Computed values

Si-O hydrolysis of SiF3-OZr(OH)3 (Zr silicate cluster) aided by H3PO4(aq), associative pathway, 3 additional explicit waters, etchant concentration 1 mol/L by ωB97M-V/SMD//B3LYP-D4 (remark: this method missed its lab check; includes the metal's uptake of water; the metal may hold too few waters; forms with a further bridge, which can be much lower, were left out) → Gibbs energy of the product complex relative to the separated reactants (25 °C) -43.7 kJ/mol
interstitial C near the interface of SiO2 on 4H-SiC(1-100), 5.1 Å into the amorphous SiO2 from interface 2, bonded to 1 O + 1 Si at charge +2, bonded to 1 O + 2 Si at charge -2 by HSE (remark: one site in one model; one charge is only metastable; includes a wider rearrangement of the stack; its depth differs with its charge; this method missed its lab check; includes rebonding) → vertical level above valence band of 4H-SiC (charge -1 to 0) 1.42 eV, relaxation energy after the vertical transition (charge -1 to 0) 2.21 eV, mass-weighted displacement ΔQ between the charge states (0/-1) 15.7 amu^½ Å
RhAl [Pm-3m], Ge migration by the vacancy mechanism, on Rh's site, paired with a vacancy of Rh, rich limits set by the pure elements or spontaneous vacancies, ignoring other compounds by r²SCAN (remark: this method missed its lab check; an upper bound; diffusion in real samples may be far faster) → activation energy of diffusion with equilibrium vacancies (Rh-rich) 5.08 eV, activation energy of diffusion with equilibrium vacancies (Al-rich) 3.30 eV
H3PO4-mediated Hf–N bond cleavage in water of Hf(NH2)3–NHHf(NH2)3, a cluster representing a nitrogen-rich hafnium nitride, 3 additional explicit water molecules, 1 M etchant, pathway in which the metal first binds the incoming group by r2SCAN-D4/SMD//B3LYP-D4 (remark: this method missed its lab check; the metal has fewer neighbors than in many solids, so may react far more easily than its film; the metal may hold too few waters; ωB97M-V's barriers on metals are below measured ones; forms with a further bridge, which can be much lower, were left out) → Gibbs energy barrier at 25 °C (largest rise from the reactants or any minimum reached first, even off the path) 71.1 kJ/mol, log10 of the Eyring rate per bond in s⁻¹ (25 °C, 1 mol/L of etchant) 0.3
clean (0001)-oriented α-Al2O3 surface, F atom (bonded to S; F-S 1.60 Å) of intact adsorbed SF4, 0.73 nm⁻² coverage by r2SCAN on r2SCAN+rVV10 geometries (remark: partly dissociated, with a bond stretched by over 18%; at best metastable, as a reacted form is lower; less sure, as electrons probably drifted into a level that the hole pulls down) → Bader charge of F (with the core hole, counting its charge) 0.06 e, adsorbate's gain of Bader electrons with the core hole (which overstates the charge transfer) 0.40
InP, nearest-neighbor P_In–P_In pair, charge -2, C1 symmetry, local vibrational mode: the 9th highest of 10 found about its light atoms, shared by the defect's P and P, in a phonon gap by r²SCAN (remark: further local modes may be missing) → share of the mode's kinetic energy (on the other of the defect's two P) 0.33, share of the mode's kinetic energy (on one of the defect's two P) 0.21, share of the mode's kinetic energy (on a P 2.17 Å from the defect's P) 0.17, share of the mode's kinetic energy (on a P 2.25 Å from the defect's P) 0.08, share of the mode's kinetic energy (on a nearby In) 0.07, angle of the motion from a ⟨111⟩ direction (for the other of the defect's two P) 17 degrees
bare HfO2(-111) (monoclinic), reaction AlMe2* → AlMe* + Me* (further dissociation; following AlMe3 → AlMe2* + Me*; the grafted Al is bonded to two O of the surface), lateral cell size 1.31 nm² by HSE06-D3(BJ)//r2SCAN+rVV10 (remark: not checked against measurements) → reaction energy 0.89 eV, reaction energy (to the product, at the best site found) 0.72 eV
(0001)-oriented wurtzite Al0.67Sc0.33N between shorted (111)-oriented aluminum electrodes, 8 cation planes thick, ordered alloy with zigzag chains of the rarer cation, fcc Al strained to fit the film, abrupt single-domain model, polarized from bottom to top, with one N moved from the film's outermost layer into the electrode at the top interface, one per 55 Å², neutral cell, planes counted from the interface that the polarization points away from by r2SCAN+rVV10 (remark: not checked against measurements; an electrode reconstructed) → defect-induced band shift relative to the Fermi level in cation plane 1 -0.04 eV, defect-induced band shift relative to the Fermi level in cation plane 2 -0.06 eV, defect-induced band shift relative to the Fermi level in cation plane 3 -0.09 eV, defect-induced band shift relative to the Fermi level in cation plane 4 -0.12 eV, defect-induced band shift relative to the Fermi level in cation plane 5 -0.16 eV, defect-induced band shift relative to the Fermi level in cation plane 6 -0.18 eV